Calculated properties

## BaSrCdP2 (space group Cmc2_1, orthorhombic)
HSE06 results
calculated energy band gap: 1.59 eV

## Sr2YLaIr (space group P4/mmm, tetragonal)
WC results
calculated energy band gap: 0.00 eV

## HfTi2Hg3 (space group P4/mmm)
HSE06 results
calculated energy band gap: 0.00 eV

## CaZnOTe (space group P6_3mc, hexagonal), at the lattice parameters of SrZnOTe
GW (G0W0@r²SCAN) results
calculated energy band gap: 2.81 eV

## CsAcTeSe (space group R3m, rhombohedral), uniaxial strain ∥ [11-20]: +1%, transverse dimensions constant
r²SCAN results
calculated energy band gap: 2.40 eV

## MgZnS2 (space group Pmmn)
PBE0 results
calculated energy band gap: 2.74 eV

## cubic spinel zinc gallate, uniaxially strained by -0.5% along [111]
LC-ωPBE results
calculated energy band gap: 9.89 eV

## VPt3 (space group Pm-3m), -2% uniaxial strain along [111]
HSE06 results
calculated energy band gap: 0.00 eV